[PBEsol ΔSCF on r2SCAN+rVV10 geometries] fluorinated monoclinic HfO2(-111), with 18.3 F per nm², Al atom (in CH3Al; bonded to C, and to 3 F of the surface) of reacted AlMe3 (split into CH3Al (on F) and C2H6 (with no bond to the surface)), coverage 0.76 per nm² (remark: not checked against measurements; the surface is metastable, as it has a lower form; other products may be lower): Al 2p3/2 binding energy shift relative to Al bonded to 3 C in gas-phase trimethylaluminum = 2.90 eV
[HSE06 ΔSCF on r2SCAN+rVV10 geometries] clean amorphous InGaZnO4 surface, surface Zn atom (bonded to 3 O, and to C of the adsorbate; 1.7 Å below the adsorbate-free surface's top heavy atom) beside intact adsorbed Pt(MeCp)Me3, adsorbed at an areal density of 0.86/nm² (remark: its lab check passed, but had no case like this; one small patch, and a learned potential made the glass): zinc 2p3/2 core-electron binding energy shift (ΔCEBE) from the same level in the substrate = 0.24 eV
[transition-state theory on r2SCAN+rVV10] dried amorphous SiO2 with 1.4 × 10¹⁴ free OH/cm² and strained, exposed surface Si, reaction [C6H5N]H* + MoCl5 → [C6H5N]MoCl4* + HCl at a full inhibitor layer of aniline (bound by aniline → C6H6N* + H*; 1.4 per nm²), 1.45 nm² slab cell, gas phase at 10 Pa (remark: not checked against measurements; one patch of a glass that a learned potential made; the slab has a lower form; with estimated vibrations): Arrhenius activation energy for reaction from the adsorbed state (400 °C) = 1.70 eV, log₁₀ of the Arrhenius prefactor for the surface reaction starting from the adsorbed state, in s⁻¹, at 400 °C = 13.6, log10 of the forward rate constant from the adsorbed state (s⁻¹) at 400 °C = 0.9, lg(k_rev/s⁻¹), T = 400 °C = 5.1, Arrhenius activation energy of the gaseous product's desorption step, 400 °C = 0.42 eV, log10 A (s⁻¹) for desorption of the gaseous product at 400 °C = 15.1
[detailed balance with unit sticking on optB88-vdW//rev-vdW-DF2] adsorbed cyclopentadiene (C5H6) on Ru(10-11) (remark: the same calculation in rev-vdW-DF2 missed its lab check on binding energies; some starts fell apart, so it may be short-lived): log₁₀ of the desorption rate coefficient in s⁻¹ at 200 °C = -8.5, log₁₀ of the desorption rate coefficient in s⁻¹ at 300 °C = -3.8, log₁₀ of the desorption rate coefficient in s⁻¹ at 400 °C = -0.6
[r2SCAN+rVV10] Mg-Ta co-doped wurtzite AlN with 25% Mg and 12.5% Ta on the cation sites, film orientation (0001), -1% biaxial strain, Al30Mg12Ta6N48 simulation cell, one quasi-random structure: (Z*11 + Z*22)/2 of N, mean, with axis 3 along c = -2.57 e, average cc component of the Born effective charge tensor of N = -2.75 e
[r2SCAN+rVV10] clean Si(001)-(2×1) surface with rebonded SB step edges, reaction SiH2(g) → SiH2* (addition to dangling bonds; the Si atom bridges the two sites) at two neighbouring rebonded atoms at a step's foot (bare Si and bare Si), slab model with a 4.73 nm² lateral cell (remark: not checked against measurements; a structure isn't fully relaxed; the steps were kept buckled, though a level form with spins is lower in some methods): E(product) − E(separated reactants) = -4.04 eV